a rearranged form of bare monoclinic ZrO2(001), after adsorbing 0.9 HCl per nm², 1.07 nm² cell
functional: HSE06//r²SCAN+rVV10
highest occupied level of the slab's upper half (relative to vacuum): -8.52 eV
lowest unoccupied level of the slab's upper half (relative to vacuum): -2.86 eV